4H-SiC [P63mc], Ni on C's site, 4H polytype, quasi-cubic (k) C site, charge +2, Ni relaxed off the site, like an interstitial beside a vacancy, no free-carrier scattering, averaged over directions; HSE06 (partly with r²SCAN force constants) + T-matrix and Boltzmann transport (remark: the same calculation in r2SCAN missed its lab check on dopants that give free carriers; the defect's scattering is probably a little low; rough, as it's largely extrapolated to long waves; from a small supercell, whose images affect the defect strongly); lattice thermal conductivity at 300 K (1e21 defects/cm³): 52.6 W/(m K)
Mo$_2$Cl$_{10}$ sublimation to MoCl$_5$ vapor (per 1/2 mol of Mo$_2$Cl$_{10}$), molecular solid crystallizing in Pnma with 4 formula units in the primitive cell; r²SCAN-D4//rev-vdW-DF2 (remark: the same calculation in rev-vdW-DF2 missed its lab check on differences between like compounds; the crystal's electronic state is unsure); static sublimation energy (no vibrations): 83.0 kJ/mol; sublimation enthalpy at 298 K: 78.2 kJ/mol
a-InGaZnO$_4$, O atom (bonded to 1 In and 3 Zn; 3.25 Å from the defect) at an O vacancy (charge +2; the missing O was bonded to 1 In and 3 Zn; nearest metals Zn at 2.0 Å, In at 2.2 Å, Zn at 2.4 Å, Zn at 2.7 Å and Zn at 3.3 Å); r²SCAN (remark: not checked against measurements; a learned potential made the glass; includes a lasting rearrangement of the glass; without the cell's charged background, about 0.2 eV higher per unit of positive charge; with the core hole its sign may differ); initial-state O 1s binding-energy shift (relative to its element's mean in the defect-free film): 0.34 eV; initial-state O 1s binding-energy shift (relative to the same atom without the defect): 0.23 eV
ionizing electron–BH(CO) collision in the gas phase that yields the BH cation, a neutral CO fragment and 2 free electrons; r²SCAN-D4//ωB97X-D3(BJ) (remark: not checked against measurements); thermochemical threshold energy at 0 K: 12.20 eV
α-quartz silica [P3$_2$21, no. 154], B dopant on a Si site paired with a C dopant on an O site ($\mathrm{B_{Si}}$–$\mathrm{C_{O}}$), charge 0, spin 1/2, about C1 symmetry, nucleus: Si with 3 O at 1.62 to 1.63 Å and 1 C at 1.85 Å, 1.85 Å from the atom with the most spin; PBEsol on HSE06 geometries (remark: the isotropic part lacks core polarization); isotropic ²⁹Si hyperfine coupling a: 44.4 MHz; axial ²⁹Si hyperfine coupling b (A∥ = a + 2b): -3.44 MHz
Ru(C2H5)Cp(CO)2 adsorbed on Ru(0001) precovered with 5.0 C2H5 per nm², slab area 1.59 × 10⁻¹⁴ cm² per cell; r²SCAN+rVV10//rev-vdW-DF2 (remark: the search may have missed a lower arrangement of the layer; a rough estimate, and no saddle; the path's top lies elsewhere); energy to press the molecule through the layer, relative to the gas: 0.59 eV
the reaction P2* → 2 P* on Si-terminated NbSi2(10-12); rev-vdW-DF2 (remark: this method missed its lab check; the surface itself rearranges); activation barrier from the adsorbed reactant: 0.75 eV
rutile cell of 8 TiO$_2$ formula units with 1 Ti replaced with Al and 1 H inserted interstitially, pseudomorphic (101) film on RuO$_2$, lowest-energy arrangement identified, space group P1, parent rutile axes, single-domain constant-strain response at 0 K; r²SCAN+rVV10 with PBEsol's Born charges and ε∞ (remark: this method missed its lab check; for one orientation of the dopants; undoped rutile TiO2 comes out much too soft); lowest principal static permittivity: 65.4; middle principal static permittivity: 116; highest principal static permittivity: 127
MeOH adsorbed on a free monolayer of WSe2, molecular adsorption, coverage 0.66 nm⁻²; r²SCAN+rVV10; deformation energy of the surface: 0.00 eV; deformation energy of the adsorbate: 0.00 eV; interaction energy of the deformed adsorbate and surface: -0.23 eV; nonlocal dispersion term of the adsorption energy: -0.14 eV; zero-point energy change on adsorption: 0.02 eV; highest harmonic wavenumber of the adsorbate: 3808 cm-1
the reaction MoHOF3* + H* → MoOF3* + H2* on Mo(110); rev-vdW-DF2 (remark: this method puts whole depositions too far uphill); reaction energy (each species adsorbed separately): 0.34 eV
cubic Pd$_3$TlH [Pm$\bar{3}$m, no. 221], r2SCAN-relaxed structure; HSE06; product ρλ of resistivity and mean free path (constant mean free path): 47.1 ×10⁻¹⁶ Ω m²
Si (silicon), Mn at a substitutional site ($\mathrm{Mn_{Si}}$), charge 0, spin 3/2, about C3v symmetry, nucleus: Mn with 4 Si at 2.42 to 2.48 Å, part of the defect and with the most spin; DD-PBE0 on HSE06 geometries (remark: may be spin-contaminated); net spin on the atom (in its Voronoi cell): 3.797 electrons
dissociative electron capture by GeH(NH$_2$) in the gas phase giving GeH + NH$_2$⁻; ωB97M-V//ωB97X-D3(BJ) (remark: not checked against measurements); thermochemical threshold energy at 0 K: 3.07 eV
amorphous 2:2:1 indium-gallium-zinc oxide, Ga atom (neighbours O at 1.89, 1.97, 1.99, 2.06 and 2.07 Å; H at 1.78 Å; nearest metal In at 3.10 Å; 1.78 Å from the defect) at interstitial H (charge -1; as H on metal; nearest metals Ga at 1.8 Å, In at 2.0 Å, In at 2.7 Å, In at 3.0 Å and Ga at 3.0 Å); r²SCAN (remark: such values missed their lab check; a learned potential made the glass; usually not the lowest form at this charge); quadrupole coupling C_Q of ⁷¹Ga: 14.4 MHz; field-gradient asymmetry η: 0.68
surface reaction CH$_3$C(O)O_ads → CH$_2$C(O)O_ads + H_ads on single-crystal Co(0001); r²SCAN+rVV10//rev-vdW-DF2 (remark: the same calculation in rev-vdW-DF2 missed its lab check); activation barrier from the adsorbed reactant: 1.14 eV
amorphous 5:1:3 indium-gallium-zinc oxide, O atom (neighbours Ga at 1.82 Å (which has 3 O), Zn at 2.01 Å (5 O), Zn at 2.02 Å (5 O), In at 2.40 Å (6 O); 2.68 Å from the defect) at an O vacancy (charge +1; the missing O was bonded to 2 In, 1 Ga and 1 Zn; nearest metals Ga at 1.8 Å, Zn at 2.0 Å, In at 2.5 Å, In at 3.0 Å and Ga at 3.5 Å); r²SCAN (remark: a learned potential made the glass; this form is never the stable one in HSE06); net s spin on the atom (in its PAW sphere): 0.003 electrons; net p spin on the atom (in its PAW sphere): 0.056 electrons
monoclinic hafnium oxide, Hf self-interstitial ($\mathrm{Hf_{i}}$), overall spin moment 1 μB when the defect charge is +1, 0 μB when it is 0, metastable arrangement when it is 0; HISS (remark: such barriers missed their lab check, and real ones can be far lower); classical capture barrier from the configuration-coordinate curves (electron capture at charge +1): 0.02 eV; Marcus capture barrier (electron capture at charge +1): 0.00 eV
the gas-phase dissociative ionization e⁻ + BF3(OMe2) → BF2(OMe2)⁺ + F + 2 e⁻; CCSD(T)//ωB97X-D3(BJ) (remark: not checked against measurements); thermochemical threshold energy at 0 K: 12.38 eV
TiTaN2 [I41/amd], Ni migration by the vacancy mechanism, an ordered alloy, on N's site, paired with a vacancy of N; PBEsol on r²SCAN geometries (remark: not checked against measurements); solute-vacancy binding energy (positive if they attract): 0.59 eV
beta-silicon nitride, C dopant on a Si site paired with a missing N atom ($\mathrm{C_{Si}}$–$\mathrm{v_{N}}$), charge +3, Cs symmetry, local vibrational mode: the 2nd highest of 2; r²SCAN; harmonic wavenumber: 1225 cm-1; harmonic wavenumber (¹³C in place of ¹²C at the defect's C): 1197 cm-1
heavily doped Si (Fd-3m) with As substituting for 0.463% of the host atoms (2.3×10²⁰ cm⁻³), periodic dopants in the neutral charge state, lattice vectors of the r2SCAN-relaxed undoped host, spin-orbit effects omitted; TASK on r²SCAN geometries (remark: not checked against measurements); Fermi level above the conduction band edge (undoped host with as many electrons in rigid bands): 0.123 eV; density of states at the Fermi level (undoped host with as many electrons in rigid bands): 3e+21 per eV per cm³
Mg-Hf co-doped wurtzite GaN with 4.17% Mg and 4.17% Hf on the cation sites, zero pressure, single Ga$_{44}$Mg$_2$Hf$_2$N$_{48}$ SQS realization, lowest switching path found with all atoms free to move independently, 48 f.u.; HSE06 on r²SCAN+rVV10 geometries; theoretical band gap (at the transition state): 3.00 eV
gas-phase reaction Zr(NEtMe)(OMe)3 → Zr(NEtMe)(OMe)2 + OMe; a collision-limit estimate on ωB97M(2)//PBE0-D3(BJ) (remark: not checked against measurements); log10 of an upper bound on the high-pressure rate constant in s⁻¹ (200 °C): -32.4; log10 of an upper bound on the high-pressure rate constant in s⁻¹ (300 °C): -23.3; log10 of an upper bound on the high-pressure rate constant in s⁻¹ (400 °C): -16.9
the gas-phase ion-pair formation e⁻ + HfCpF3 → HfF3⁺ + Cp⁻ + e⁻; B2GP-PLYP-D3(BJ)//ωB97X-D3(BJ) (remark: not checked against measurements); thermochemical threshold energy at 0 K: 10.70 eV
the gas-phase reaction Hf(CH3O)3Cp + Si(O)(OSiH3)2 → Hf(OSi(OSiH3)2(cyclo[CHCHCHCHCH]))(CH3O)3, second reactant: a molecular model of a silanone, which is an Si=O; surface modeled: silica; collision theory for hard spheres 5 Å across (remark: not checked against measurements; no saddle was found, and the real rate may be far lower); log10 of an upper bound on the rate constant in cm³ molecule⁻¹ s⁻¹ (100 °C, high-pressure limit): -9.7; log10 of an upper bound on the rate constant in cm³ molecule⁻¹ s⁻¹ (200 °C, high-pressure limit): -9.6; log10 of an upper bound on the rate constant in cm³ molecule⁻¹ s⁻¹ (300 °C, high-pressure limit): -9.6; log10 of an upper bound on the rate constant in cm³ molecule⁻¹ s⁻¹ (400 °C, high-pressure limit): -9.5
the gas-phase dissociation AlCl(NH2)2 → Al(NH2)2 + Cl; ωB97M-V//ωB97X-D3(BJ) (remark: not checked against measurements); bond dissociation energy at 0 K: 5.36 eV
amorphous In-Ga-Zn oxide (In:Ga:Zn = 3:2:1), In atom (bonded to 4 O and 1 H; to 5 O without the defect; 1.89 Å from the defect) at interstitial H (charge -1; as H on metal; nearest metals Zn at 1.8 Å, In at 1.9 Å, Ga at 2.9 Å, Zn at 3.1 Å and In at 3.1 Å); r²SCAN (remark: not checked against measurements; a learned potential made the glass; usually not the lowest form at this charge; without the cell's charged background, about 0.2 eV higher per unit of positive charge; with the core hole its sign may differ); initial-state In 1s binding-energy shift (relative to its element's mean in the defect-free film): 0.26 eV; initial-state In 1s binding-energy shift (relative to the same atom without the defect): -0.08 eV
Ir(111)-(2×2) with 0.25 ML of O in fcc sites, C atom (in C2H5Zn; bonded to 3 H and C) of reacted ZnEt2 (split into C2H5Zn (on Ir) and C2H5 (on Ir)), adsorbed at an areal density of 0.98/nm²; r²SCAN on r²SCAN+rVV10 geometries (remark: other products may be lower); Bader charge of C (ground state): -0.01 e; Bader charge of C (with the core hole, counting its charge): -1.08 e; adsorbate's gain of Bader electrons with the core hole (which overstates the charge transfer): 0.42
amorphous In-Ga-Zn oxide (In:Ga:Zn = 1:1:2), In atom (bonded to 5 O; 3.19 Å from the defect) at interstitial H (charge -1; as a hydroxyl; nearest metals Zn at 2.3 Å, Zn at 2.5 Å, Zn at 2.6 Å, In at 2.9 Å and Zn at 2.9 Å); HSE06 on r²SCAN geometries (remark: such values missed their lab check, which had only other elements; a learned potential made the glass; it may ionize in a larger cell; metals trap two of the electrons, and in HSE06 such forms are almost never as stable as charge +1; includes a lasting rearrangement of the glass); quadrupole coupling C_Q of ¹¹⁵In: 230 MHz
SiClF(ads) → SiF(ads) + Cl(ads) on Si-terminated PtSi(011) (axes b < a < c); rev-vdW-DF2; Si-Cl distance in the transition state (breaking bond): 2.46 Å; magnitude of the transition state's imaginary frequency (rigid slab): 103 cm-1; net Bader charge on the adsorbate in the transition state: -0.02 e; zero-point correction to the forward barrier: -0.02 eV
surface reaction AlCl$_2$_ads → AlCl_ads + Cl_ads on single-crystal Rh(211); optB88-vdW//rev-vdW-DF2 (remark: the same calculation in rev-vdW-DF2 missed its lab check); activation barrier from the adsorbed reactant: 0.01 eV
the aqueous cleavage of the Si-O bond of Si(CH=CH2)(OH)2-OSiH3 (a cluster model of a low-k film or a silane's monolayer) by HF, 3 further explicit waters, etchant at 1 mol/L, associative path; r²SCAN-D4/SMD//B3LYP-D4 (remark: this method missed its lab check); Gibbs energy of the reactant complex relative to the separated reactants (25 °C): 10.9 kJ/mol; Gibbs energy of the first transition state relative to the separated reactants (Si-F forms and 2 H transfers, 25 °C): 43.2 kJ/mol; Gibbs energy of the first intermediate relative to the separated reactants (adduct, 25 °C): 40.6 kJ/mol; Gibbs energy of the second intermediate relative to the separated reactants (adduct, 25 °C): 41.9 kJ/mol; Gibbs energy of the product complex relative to the separated reactants (25 °C): 6.6 kJ/mol